Crystal  Symmetry  Case  Functional  Remark  Result
Ge2SSe  -  sheet, +4% uniaxial strain along a shortest lattice vector, other dimensions held  PBEsol  -  elastic strain energy 9.596 meV atom⁻¹; uniaxial stress (tension positive) 2.050 N/m
barium titanium tin oxide Ba<sub>3</sub>Ti<sub>2</sub>SnO<sub>9</sub>  Cmmm, No. 65  -1.2% uniaxial strain parallel to [100]  r2SCAN+D3(BJ)-ATM  -  elastic strain energy 1.739 meV atom⁻¹; stress along the uniaxial loading direction (positive for tension) -3.557 GPa
barium silver arsenide BaAgAs  P6<sub>3</sub>/mmc, No. 194  +3% (10-10) biaxial strain  PBEsol  -  elastic strain energy 14.16 meV atom⁻¹; average in-plane stress (tensile positive) 2.681 GPa
rhombohedral barium titanate  R3m, No. 160  +3% (0001) biaxial strain  PET-MAD-S 1.6+D3(BJ) (machine-learned potential)  -  elastic strain energy 20.61 meV atom⁻¹; average in-plane stress (tensile positive) 7.963 GPa
Ga<sub>5</sub>P<sub>3</sub>As<sub>2</sub>  R3m, No. 160  -1% uniaxial strain parallel to [0001]  CHGNet 0.3.0 (machine-learned potential)  -  elastic strain energy 0.337 meV atom⁻¹; stress along the uniaxial loading direction (positive for tension) -0.442 GPa
Rb2AgInCl6 double perovskite  Fm-3m, #225  (001) biaxial strain, ε = -1%  r2SCAN  -  elastic strain energy 1.236 meV atom⁻¹; average in-plane stress (tensile positive) -0.626 GPa
cubic strontium titanate  -  +2.4% (110) biaxial strain, out-of-plane dimension fixed  PET-OMAD-S (machine-learned potential)  -  elastic strain energy 16.85 meV atom⁻¹; average in-plane stress (tensile positive) 9.069 GPa
BiIn<sub>2</sub>SbTe<sub>6</sub>  R3m, No. 160  -2% (001) biaxial strain  PBE+D3(BJ)  -  elastic strain energy 5.028 meV atom⁻¹; average in-plane stress (tensile positive) -1.308 GPa
Cd<sub>4</sub>S<sub>3</sub>Se  Pmm2, No. 25  +1.6% (001) biaxial strain  MACE-MPA-0 (machine-learned potential)  -  elastic strain energy 1.423 meV atom⁻¹; average in-plane stress (tensile positive) 0.512 GPa
Ti<sub>3</sub>MoAl<sub>8</sub> intermetallic  Amm2, No. 38  +1.5% uniaxial strain parallel to [100]  MACE-MPA-0 (machine-learned potential)  -  elastic strain energy 1.031 meV atom⁻¹; stress along the uniaxial loading direction (positive for tension) 1.436 GPa
chromium manganese oxide CrMnO<sub>4</sub>  Cmmm, No. 65  +1.6% uniaxial strain parallel to [001]  MACE-MPA-0 (machine-learned potential)  -  elastic strain energy 2.717 meV atom⁻¹; stress along the uniaxial loading direction (positive for tension) 5.486 GPa
hafnium titanium nitride Hf<sub>2</sub>Ti<sub>5</sub>N<sub>7</sub>  Immm, No. 71  -2.4% (001) biaxial strain  GFN1-xTB (tight binding)  -  elastic strain energy 12.51 meV atom⁻¹; average in-plane stress (tensile positive) -10.17 GPa
Cd<sub>3</sub>In intermetallic  Immm, No. 71  -0.8% uniaxial strain parallel to [100]  PBE+D3(BJ)  doubtful  elastic strain energy 0.316 meV atom⁻¹
NbW3Se8  Pmm2  -3% biaxial strain in the (010) plane, other dimensions held  LDA  -  elastic strain energy 30.06 meV atom⁻¹; average in-plane stress (tensile positive) -8.650 GPa
wurtzite zinc sulfide  P6<sub>3</sub>mc, No. 186  -0.8% (0001) biaxial strain  PBE  -  elastic strain energy 1.470 meV atom⁻¹; average in-plane stress (tensile positive) -1.190 GPa
barium zirconium titanium oxide Ba<sub>2</sub>ZrTiO<sub>6</sub>  P4/mmm, No. 123  +1.6% uniaxial strain parallel to [110]  r2SCAN  -  elastic strain energy 2.702 meV atom⁻¹; stress along the uniaxial loading direction (positive for tension) 4.132 GPa
InGa<sub>5</sub>PAs<sub>5</sub>  Cm, No. 8  +3% (010) biaxial strain  MACE-MPA-0+D3(BJ) (machine-learned potential)  -  elastic strain energy 17.00 meV atom⁻¹; average in-plane stress (tensile positive) 3.769 GPa
L10 NiCu  P4/mmm, No. 123  -2.4% (001) biaxial strain, out-of-plane dimension fixed  EAM (force field)  -  elastic strain energy 15.12 meV atom⁻¹; average in-plane stress (tensile positive) -9.521 GPa
MnAu<sub>2</sub> intermetallic  I4/mmm, No. 139  +1.6% (001) biaxial strain  PET-OMat-S (machine-learned potential)  -  elastic strain energy 2.965 meV atom⁻¹; average in-plane stress (tensile positive) 1.784 GPa
anatase (titanium dioxide)  -  -2% uniaxial strain parallel to [110]  PET-OMat-S+D3(BJ) (machine-learned potential)  -  elastic strain energy 2.410 meV atom⁻¹; stress along the uniaxial loading direction (positive for tension) -3.251 GPa
hafnium zirconium nitride HfZrN<sub>2</sub>  P-6m2, No. 187  +1.6% (0001) biaxial strain, out-of-plane dimension fixed  PET-OMat-S (machine-learned potential)  -  elastic strain energy 11.01 meV atom⁻¹; average in-plane stress (tensile positive) 8.996 GPa
Ge<sub>2</sub>BiSbS<sub>5</sub>  R3m, No. 160  +4.5% [1-100] uniaxial strain, lateral dimensions fixed  rev-vdW-DF2  -  elastic strain energy 9.974 meV atom⁻¹; stress along the uniaxial loading direction (positive for tension) 3.061 GPa
Ag<sub>2</sub>CuSn intermetallic  Pmm2, No. 25  +1.6% (001) biaxial strain, out-of-plane dimension fixed  PET-OMAD-S (machine-learned potential)  -  elastic strain energy 5.569 meV atom⁻¹; average in-plane stress (tensile positive) 3.100 GPa
strontium hafnium titanium oxide Sr<sub>3</sub>HfTi<sub>2</sub>O<sub>9</sub>  Cmmm, No. 65  -2% (001) biaxial strain  PBEsol  -  elastic strain energy 13.75 meV atom⁻¹; average in-plane stress (tensile positive) -8.955 GPa
Ge<sub>5</sub>SiN<sub>8</sub>  R-3m, No. 166  +1% (0001) biaxial strain  PBEsol  -  elastic strain energy 3.504 meV atom⁻¹; average in-plane stress (tensile positive) 5.977 GPa
RuIrCo intermetallic  Imm2, No. 44  -2.4% uniaxial strain parallel to [001]  PET-OMat-S (machine-learned potential)  -  elastic strain energy 10.85 meV atom⁻¹; stress along the uniaxial loading direction (positive for tension) -11.70 GPa
B3N2P  Cm  -1.2% uniaxial strain along [010]  MACE-MPA-0+D3(BJ) (machine-learned potential)  doubtful: it relaxed to a cell whose proportions differ from the given one's by over 8%  elastic strain energy 0.993 meV atom⁻¹; stress along the uniaxial loading direction (positive for tension) -3.526 GPa
Sn<sub>4</sub>Ge<sub>4</sub>Se<sub>7</sub>Te  Pm, No. 6  +3% [100] uniaxial strain, lateral dimensions fixed  rVV10  -  elastic strain energy 2.559 meV atom⁻¹; stress along the uniaxial loading direction (positive for tension) 0.935 GPa
Ba2LaSbO6  R-3  +2% biaxial strain in the (0001) plane  r2SCAN  -  elastic strain energy 8.451 meV atom⁻¹; average in-plane stress (tensile positive) 4.171 GPa
Li<sub>2</sub>SiO<sub>3</sub> (lithium metasilicate)  Cmc2<sub>1</sub>, No. 36  -1.2% (001) biaxial strain  PET-MAD-S 1.6+D3(BJ) (machine-learned potential)  -  elastic strain energy 1.611 meV atom⁻¹; average in-plane stress (tensile positive) -2.334 GPa
Sn<sub>3</sub>Ge<sub>4</sub>Si<sub>3</sub>  Cm, No. 8  -1% (001) biaxial strain  GFN1-xTB (tight binding)  -  elastic strain energy 1.748 meV atom⁻¹; average in-plane stress (tensile positive) -1.025 GPa
AgAlSeS  I212121  -3% biaxial strain in the (001) plane  PBE  -  elastic strain energy 7.932 meV atom⁻¹; average in-plane stress (tensile positive) -1.841 GPa